DFT results

vacancy-ordered double perovskite Rb2PdBr6 (Fm-3m), holes by r2SCAN with spin–orbit coupling (remark: The undoped crystal's own electrons and holes change the coefficient by 10 μV/K or more up to 10¹⁹ per cm³ at 600 K and up to 10²⁰ at 900 K, and the second set's often at heavier doping and lower temperature too. Those values, of which some even have their sign reversed, hang on the gap, and on giving electrons and holes the same relaxation time. r2SCAN usually makes a gap too narrow. HSE06 gives these bands a gap of 1.22 eV) => thermopower at room temperature for a doping level of 1e+18 cm⁻³ 634 uV/K, thermopower at room temperature for a doping level of 1e+19 cm⁻³ 437 uV/K, thermopower at room temperature for a doping level of 1e+20 cm⁻³ 251 uV/K, thermopower at room temperature for a doping level of 1e+21 cm⁻³ 104 uV/K
RuSbP (Pmn21), holes by r2SCAN with spin–orbit coupling (remark: The undoped crystal's own electrons and holes change the coefficient by 10 μV/K or more up to 10¹⁸ per cm³ at 300 K, up to 10²⁰ at 600 K and up to 10²⁰ at 900 K, and the second set's often at heavier doping and lower temperature too. Those values hang on the gap, and on giving electrons and holes the same relaxation time. r2SCAN usually makes a gap too narrow. HSE06 gives these bands a gap of 0.61 eV) => thermopower at room temperature for a doping level of 1e+18 cm⁻³ 369 uV/K, thermopower at room temperature for a doping level of 1e+19 cm⁻³ 329 uV/K, thermopower at room temperature for a doping level of 1e+20 cm⁻³ 155 uV/K, thermopower at room temperature for a doping level of 1e+21 cm⁻³ 62 uV/K
monoclinic InBiSe$_{2}$ (C2/m, no. 12), conduction electrons by HSE06 with spin–orbit coupling => thermopower at room temperature for a doping level of 1e+18 cm⁻³ 21 uV/K, thermopower at room temperature for a doping level of 1e+19 cm⁻³ 20 uV/K, thermopower at room temperature for a doping level of 1e+20 cm⁻³ -3 uV/K, thermopower at room temperature for a doping level of 1e+21 cm⁻³ -14 uV/K
monoclinic In$_{2}$Cu$_{2}$SeS$_{3}$ (C2, no. 5), conduction electrons by r2SCAN with spin–orbit coupling (remark: The undoped crystal's own electrons and holes change the coefficient by 10 μV/K or more up to 10¹⁸ per cm³ at 600 K and up to 10¹⁹ at 900 K, and the second set's often at heavier doping and lower temperature too. Those values hang on the gap, and on giving electrons and holes the same relaxation time. r2SCAN usually makes a gap too narrow. HSE06 gives these bands a gap of 1.09 eV) => thermopower at room temperature for a doping level of 1e+18 cm⁻³ -178 uV/K, thermopower at room temperature for a doping level of 1e+19 cm⁻³ -63 uV/K, thermopower at room temperature for a doping level of 1e+20 cm⁻³ -24 uV/K
Ca2SiS4 (Pnma), holes by r2SCAN with spin–orbit coupling => thermopower at room temperature for a doping level of 1e+18 cm⁻³ 609 uV/K, thermopower at room temperature for a doping level of 1e+19 cm⁻³ 410 uV/K, thermopower at room temperature for a doping level of 1e+20 cm⁻³ 214 uV/K, thermopower at room temperature for a doping level of 1e+21 cm⁻³ 50 uV/K
tetragonal Ga$_{2}$InAg$_{3}$Se$_{6}$ (I$\bar{4}$, no. 82), conduction electrons by r2SCAN with spin–orbit coupling (remark: The undoped crystal's own electrons and holes change the coefficient by 10 μV/K or more up to 10¹⁸ per cm³ at 900 K, and the second set's often at heavier doping and lower temperature too. Those values hang on the gap, and on giving electrons and holes the same relaxation time. r2SCAN usually makes a gap too narrow. HSE06 gives these bands a gap of 1.21 eV) => thermopower at room temperature for a doping level of 1e+18 cm⁻³ -198 uV/K, thermopower at room temperature for a doping level of 1e+19 cm⁻³ -65 uV/K
rhombohedral V$_{2}$CaSr$_{2}$O$_{8}$ (R$\bar{3}$m, no. 166), hole carriers by HSE06 with spin–orbit coupling => thermopower at room temperature for a doping level of 1e+18 cm⁻³ 685 uV/K, thermopower at room temperature for a doping level of 1e+19 cm⁻³ 487 uV/K, thermopower at room temperature for a doping level of 1e+20 cm⁻³ 296 uV/K, thermopower at room temperature for a doping level of 1e+21 cm⁻³ 149 uV/K
monoclinic Zr$_{4}$CaO$_{9}$ (C2/m, no. 12), conduction electrons by r2SCAN with spin–orbit coupling => thermopower at room temperature for a doping level of 1e+18 cm⁻³ -540 uV/K, thermopower at room temperature for a doping level of 1e+19 cm⁻³ -341 uV/K, thermopower at room temperature for a doping level of 1e+20 cm⁻³ -147 uV/K, thermopower at room temperature for a doping level of 1e+21 cm⁻³ -22 uV/K
orthorhombic Ta$_{2}$Sr$_{2}$O$_{7}$ (Cmc2$_{1}$, no. 36), hole carriers by r2SCAN with spin–orbit coupling => thermopower at room temperature for a doping level of 1e+18 cm⁻³ 697 uV/K, thermopower at room temperature for a doping level of 1e+19 cm⁻³ 499 uV/K, thermopower at room temperature for a doping level of 1e+20 cm⁻³ 302 uV/K, thermopower at room temperature for a doping level of 1e+21 cm⁻³ 117 uV/K
KC3O3 (Fddd), holes by r2SCAN with spin–orbit coupling (remark: The undoped crystal's own electrons and holes change the coefficient by 10 μV/K or more up to 10¹⁸ per cm³ at 900 K, and the second set's often at heavier doping and lower temperature too. Those values hang on the gap, and on giving electrons and holes the same relaxation time. r2SCAN usually makes a gap too narrow. HSE06 gives these bands a gap of 1.79 eV; The holes are so heavy that they may hop rather than move in bands, which the calculation assumes) => thermopower at room temperature for a doping level of 1e+18 cm⁻³ 727 uV/K, thermopower at room temperature for a doping level of 1e+19 cm⁻³ 529 uV/K, thermopower at room temperature for a doping level of 1e+20 cm⁻³ 331 uV/K, thermopower at room temperature for a doping level of 1e+21 cm⁻³ 135 uV/K
monoclinic CdSiAsP (Cc, no. 9), conduction electrons by HSE06 with spin–orbit coupling => thermopower at room temperature for a doping level of 1e+18 cm⁻³ -364 uV/K, thermopower at room temperature for a doping level of 1e+19 cm⁻³ -178 uV/K, thermopower at room temperature for a doping level of 1e+20 cm⁻³ -60 uV/K, thermopower at room temperature for a doping level of 1e+21 cm⁻³ -42 uV/K
double perovskite NbDyBa$_{2}$O$_{6}$, hole carriers by HSE06 => thermopower at room temperature for a doping level of 1e+18 cm⁻³ 745 uV/K, thermopower at room temperature for a doping level of 1e+19 cm⁻³ 546 uV/K, thermopower at room temperature for a doping level of 1e+20 cm⁻³ 350 uV/K, thermopower at room temperature for a doping level of 1e+21 cm⁻³ 163 uV/K